First-principles data

Within ωB97X-D3(BJ), an intermediate of the gas-phase ligand exchange Sc(MeCp)3 + Al(CH3)3 → Sc(MeCp)2(CH3) + Al(MeCp)(CH3)2 (singlet, with both the old and the new bonds) is found to have an entropy relative to the separated reactants at 298 K and 1 bar of -207.0 J/(mol K), an internuclear distance R(Sc–H) of the additional bond between the two reactant fragments of 2.20 Å, a Sc-H Mayer bond order (extra bond between the reactants) of 0.12 and an overall charge on the first reactant's atoms by Hirshfeld (stockholder) partitioning of 0.17 e. Within r2SCAN+rVV10, the etch reaction NiF2(s) + HBr(g) → NiFBr(g) + HF(g) of bulk NiF2 (P42/mnm) is found to have an energy of the overall reaction per atom removed of 2.83 eV. Mo(PF3)6* dissociation into Mo(PF3)5* and PF3* on I-precovered Mo(110) (3.4 I/nm²) (1.75 nm² cell) was studied in r2SCAN+rVV10//rev-vdW-DF2 (remark: this method puts whole depositions too far uphill; a ligand is bound by another atom than usual; an adsorbed state may be short-lived), where its ΔrE for separately adsorbed species equals -2.40 eV. the aqueous conversion of [RuO3(C2H5NO2)(H2O)] (trigonal bipyramidal, triplet, ligand bound by 1 amine N, protonated at carboxyl O) to [RuO2(C2H5NO2)(OH)2] (trigonal bipyramidal, singlet, ligand bound by 1 carboxyl O, protonated at amine N) (balanced by liquid water; ligand, in any protonation state: glycinate) was studied in r2SCAN-D4/SMD//B3LYP-D4 with no outer waters (remark: not checked against measurements), where its standard Gibbs free energy change at 25 °C equals -3.4 kJ mol⁻¹. Within harmonic transition-state theory on rev-vdW-DF2, the surface reaction SiH3SiHSiH3(a) → SiH3SiH(a) + SiH3(a) on NiSi(010) terminated by both Ni and Si atoms (cell with b < a < c) (remark: this method missed its lab check on barriers; the surface itself rearranges; an adsorbate has partly split) is found to have a log10 of the forward rate constant in s⁻¹ at 200 °C of 10.5, a log10 of the forward rate constant in s⁻¹ at 300 °C of 11.0 and a log10 of the forward rate constant in s⁻¹ at 400 °C of 11.3. A substitutional carbon impurity at the oxygen site adjacent to a hydrogen interstitial in ordered Hf0.5Zr0.5O2 (Pc) (on the O site with 2 Hf + 2 Zr neighbours at a mean 2.19 Å, net spin 1 μB at charge 0 and 0 μB at charge -1, in a metastable form at charge 0) was studied in r2SCAN meta-GGA (remark: one charge is never the lowest (negative U)), where its ΔQ (0/-1) equals 2.67 amu^½ Å and its maximum atomic displacement between charge states 0 and -1 equals 0.20 Å. An O atom (bonded to 4 In; 3.38 Å from the defect) at an O vacancy holding one H (charge -1; as H on metal; the missing O was bonded to 4 In; nearest metals In at 2.0 Å, In at 2.3 Å, In at 2.3 Å, In at 2.3 Å and In at 3.6 Å) in amorphous indium gallium oxide with an atomic In:Ga ratio of 3:1 was studied in LAK on r2SCAN geometries (remark: such values missed their lab check; a learned potential made the glass; it may ionize in a larger cell; metals trap two of the electrons, and in HSE06 such forms are almost never as stable as charge +1), where its electric quadrupole coupling constant C_Q of the O-17 nucleus equals -1.55 MHz. Within transition-state theory on r2SCAN+rVV10, the reaction In-O + NH3 → In-NH2 + H-O of one molecule with one In-O bond in amorphous phase of In2O3 (at one 2.15 Å bond picked for a low product, with the attacked In bonded to 6 O, and the leaving O to 4 In at angles of 95°, 103° and 124° to the bond) (remark: not checked against measurements; a learned potential made the glass; other bonds change too; leaves out any barrier to the bond's final parting; no tunnelling or back reaction) is found to have a decadic logarithm of the kinetic prefactor in s⁻¹ with the zero-point vibrational term at 25 °C of 14.7, a decadic logarithm of the kinetic prefactor in s⁻¹ with the zero-point vibrational term at 400 °C of 13.8 and a decadic logarithm of the kinetic prefactor in s⁻¹ with the zero-point vibrational term at 900 °C of 13.6.